Q: What does rVV10 give for monoclinic SnMnSe4 (P2/m) (++−− spin pattern) (remark: doubtful)?
A: The E − E(FM start) is 5.118 meV per Mn atom.

Q: What does DFT-r2SCAN give for monoclinic CMn2 (C2/m) (++−− spin pattern) (remark: doubtful)?
A: The E − E(FM start) is 35.83 meV per Mn atom.

Q: What does optB86b-vdW give for monoclinic Ge2MnSe4 (C2/m) (↑↑↓ spin order) (remark: doubtful)?
A: The E − E(FM start) is 4.743 meV per Mn atom.